Calculated properties

## CdSb<sub>2</sub>H<sub>4</sub>F<sub>16</sub> (space group #2), Sb-121 Moessbauer spectrometry
r²SCAN+rVV10 results
Sb isomer shift relative to InSb: 9.88 mm/s
Sb quadrupole interaction eQV_zz: 4.30 mm/s
Sb-site V<sub>zz</sub>: -9.82 ×10²¹ V/m²
EFG asymmetry parameter η at the Sb site: 0.68

## FrCuO<sub>2</sub> (francium copper oxide) (space group #63)
r2SCAN meta-GGA results
closest Cu–O contact distance: 1.82 Å
closest Fr–O contact distance: 3.01 Å

## BaYPd<sub>2</sub>Ga<sub>2</sub> intermetallic (space group #164)
r2SCAN meta-GGA results
closest Pd–Ga contact distance: 2.60 Å
closest Y–Pd contact distance: 3.02 Å
closest Ba–Ga contact distance: 3.56 Å

## CaZn2Ga2 (space group I4/mmm)
r2SCAN meta-GGA results
absolute value of the nuclear quadrupole coupling constant of zinc: 5.05 MHz
highest Zn NQR frequency: 1.51 MHz
Ga-site V<sub>zz</sub>: -0.21 ×10²¹ V/m²
EFG asymmetry parameter η at the Ga site: 0.00
absolute value of the nuclear quadrupole coupling constant of gallium: 0.856 MHz
highest Ga NQR frequency: 0.428 MHz

## C<sub>7</sub>H<sub>7</sub>Cl<sub>2</sub>NO<sub>2</sub>S (space group #2)
r²SCAN+rVV10 results
energy separation between the two highest valence bands: 0.01 eV

## NiRuSi2 (space group P21)
r2SCAN meta-GGA results
Ni 3d partial density of states at the Fermi level per eV per Ni atom: 0.14
Ru 4d partial density of states at the Fermi level per eV per Ru atom: 0.14
Si 3p partial density of states at the Fermi level per eV per Si atom: 0.051

## SrErCuTe<sub>3</sub> (strontium erbium copper telluride) (space group #63)
r²SCAN+rVV10 results
erbium 5d occupation number per atom: 2.0
copper 3d occupation number per atom: 9.8
centroid of the occupied Cu 3d PDOS (E<sub>VBM</sub> = 0): -2.31 eV
tellurium 5s occupation number per atom: 1.8
centroid of the occupied Te 5s PDOS (E<sub>VBM</sub> = 0): -11.18 eV
tellurium 5p occupation number per atom: 4.9

## AcCuSn intermetallic (space group #194)
HSE06 hybrid DFT results
calculated VBM–CBM gap: 0.00 eV